Within DFT-HSE06, a Br-for-O substitution in cubic In₂O₃ (net spin 0 μB at charge +3 and 1 μB at charge +2) (remark: the host also self-traps holes; from an extrapolated curve; such barriers missed their lab check, and real ones can be far lower) is found to have an activation barrier for capture of a hole at charge +2, Marcus model of 0.31 eV.
Ca on Ga's site next to a vacancy of O in beta-Ga2O3 [C2/m] (on the Ga site with 4 O neighbours at a mean 1.84 Å and the O site with 3 Ga neighbours at a mean 1.91 Å, net spin 2 μB at charge +3 and 1 μB at charge +2) was studied in DD-r²SCAN (remark: such barriers missed their lab check, and real ones can be far lower), where its Marcus barrier for electron capture in charge state +3 equals 1.57 eV.
Within DFT-HSE06, a Mg–Zn defect pair (Mg_Zn–Zn_Ga) in InGaZnO₄ [P2/m, no. 10] (with its cations ordered, net spin 1 μB at charge 0 and 0 μB at charge -1) (remark: from an extrapolated curve; such barriers missed their lab check, and real ones can be far lower) is found to have a Marcus barrier for electron capture in charge state 0 of 0.63 eV, a classical thermal barrier for hole capture from the 1D configuration-coordinate model, starting charge state -1 of 0.00 eV and an activation barrier for capture of a hole at charge -1, Marcus model of 0.02 eV.
A Si–vacancy defect pair (Si_Hf–Va_O) in baddeleyite-type HfO₂ (on the O site with 3 Hf neighbours at a mean 2.08 Å, net spin 0 μB at charge -2 and 1 μB at charge -3, in a metastable form at charge -2) was studied in DFT-r2SCAN (remark: it has rearranged away from the named sites; one charge is never the lowest (negative U); from an extrapolated curve; such barriers missed their lab check, and real ones can be far lower), where its Marcus barrier for electron capture in charge state -2 equals 0.11 eV.
Within DFT-HSE06, Bi on Si's site next to interstitial Si in diamond cubic Si [Fd-3m] (net spin 0 μB at charge +3 and 1 μB at charge +2) (remark: one charge is never the lowest (negative U); the pair isn't bound at some charges; the carrier changes its orbital on the way; such barriers missed their lab check, and real ones can be far lower) is found to have a Marcus barrier for electron capture in charge state +3 of 0.32 eV, a classical thermal barrier for hole capture from the 1D configuration-coordinate model, starting charge state +2 of 0.00 eV and an activation barrier for capture of a hole at charge +2, Marcus model of 0.01 eV.
Within DFT-r2SCAN, an Ag-for-Si substitution in 3C-SiC (net spin 3 μB at charge 0 and 2 μB at charge -1) (remark: the spin is unsure; the carrier changes its orbital on the way; such barriers missed their lab check, and real ones can be far lower) is found to have a Marcus barrier for electron capture in charge state 0 of 0.05 eV and an activation barrier for capture of a hole at charge -1, Marcus model of 1.22 eV.
Within DFT-HSE06, S on O's site in HfZrO4 [Pc] (on the O site with 2 Hf + 1 Zr neighbours at a mean 2.11 Å, net spin 1 μB at charge +3 and 0 μB at charge +2, in a metastable form at charge +2) (remark: one charge is never the lowest (negative U); the carrier changes its orbital on the way; such barriers missed their lab check, and real ones can be far lower) is found to have a Marcus barrier for electron capture in charge state +3 of 1.97 eV.
Within DFT-r2SCAN, a C–P defect pair (C_O–P_Si) in quartz (SiO₂) [P3₂21, no. 154] (net spin 1 μB at charge +2 and 2 μB at charge +1, in a metastable form at charge +1) (remark: one charge is never the lowest (negative U); it has rearranged away from the named sites; a lower electronic state was found; the pair isn't bound at some charges; the carrier changes its orbital on the way; one vibration describes it poorly; such barriers missed their lab check, and real ones can be far lower) is found to have a Marcus barrier for electron capture in charge state +2 of 0.33 eV, a classical thermal barrier for hole capture from the 1D configuration-coordinate model, starting charge state +1 of 0.15 eV and an activation barrier for capture of a hole at charge +1, Marcus model of 0.00 eV.